Simulation summary

Q: What does r2SCAN-D4//ωB97X-D3(BJ) give for the SnCl₂⁺ + C₂H₄ + 2e⁻ channel in electron ionization of gas-phase SnCl₂(C₂H₄) (remark: not checked against measurements)?
A: The thermodynamic energy threshold E_thr at 0 K is 10.18 eV.

Task: estimate the B2GP-PLYP-D3(BJ)//ωB97X-D3(BJ) result for dissociative electron attachment to gas-phase TaCl₃(OH) producing TaCl₃⁻ and OH (remark: not checked against measurements; a ground state's spin is unsure).
Answer: thermodynamic energy threshold E_thr at 0 K 3.68 eV

Q: What does B2GP-PLYP-D3(BJ)//ωB97X-D3(BJ) give for the gas-phase ion-pair formation e⁻ + GeCl3(NEt2) → GeCl2(NEt2)⁺ + Cl⁻ + e⁻ (remark: not checked against measurements)?
A: The thermodynamic energy threshold E_thr at 0 K is 7.37 eV.

Q: What does CCSD(T)//ωB97X-D3(BJ) give for the electron-attachment-induced fragmentation of vapor-phase TaOCl₃ into TaOCl₂⁻ and neutral Cl (remark: not checked against measurements)?
A: The thermodynamic energy threshold E_thr at 0 K is 2.82 eV.

Q: What does ωB97M-V//ωB97X-D3(BJ) give for the Br⁻ + InBr₂⁺ ion-pair channel of gas-phase InBr₃ under electron impact (remark: not checked against measurements)?
A: The thermodynamic energy threshold E_thr at 0 K is 7.67 eV.

Task: estimate the CCSD(T)//ωB97X-D3(BJ) result for the gas-phase electron-impact dissociative ionization IrOI₂ + e⁻ → I⁺ + IrOI + 2e⁻ (remark: not checked against measurements; some of this molecule's thresholds have a large triples correction; includes a large, rough spin-orbit shift; a ground state's spin is unsure).
Answer: thermodynamic energy threshold E_thr at 0 K 12.43 eV

Task: estimate the r2SCAN-D4//ωB97X-D3(BJ) result for the gas-phase dissociative electron attachment e⁻ + HfCl2(OMe)2 → HfCl(OMe)2 + Cl⁻ (remark: not checked against measurements).
Answer: thermodynamic energy threshold E_thr at 0 K 1.75 eV

Task: estimate the r2SCAN-D4//ωB97X-D3(BJ) result for the gas-phase dissociative ionization e⁻ + InCl2(Me-amd) → InCl2⁺ + Me-amd + 2 e⁻ (Me-amd: N,N'-dimethylacetamidinato) (remark: not checked against measurements).
Answer: thermodynamic energy threshold E_thr at 0 K 11.50 eV

Task: estimate the ωB97M-V//ωB97X-D3(BJ) result for the gas-phase ion-pair formation e⁻ + Nb(NtBu)Br2 → Nb(NtBu)Br⁺ + Br⁻ + e⁻ (remark: not checked against measurements).
Answer: thermodynamic energy threshold E_thr at 0 K 7.78 eV

Q: What does CCSD(T)//ωB97X-D3(BJ) give for the gas-phase dissociative ionization e⁻ + GeH3(iBu) → GeH2(iBu)⁺ + H + 2 e⁻ (remark: not checked against measurements)?
A: The thermodynamic energy threshold E_thr at 0 K is 10.53 eV.

Q: What does ωB97M-V//ωB97X-D3(BJ) give for the gas-phase dissociative ionization e⁻ + HNEt2 → CH3CH2NHCH2CH2⁺ (rearranged) + H + 2 e⁻ (parent molecule: diethylamine)?
A: The thermodynamic energy threshold E_thr at 0 K is 9.02 eV.

Q: What does PBE0-D3(BJ)//ωB97X-D3(BJ) give for the AlCl⁺ + NiPr₂ + 2e⁻ channel in electron ionization of gas-phase AlCl(NiPr₂) (remark: not checked against measurements)?
A: The thermodynamic energy threshold E_thr at 0 K is 11.00 eV.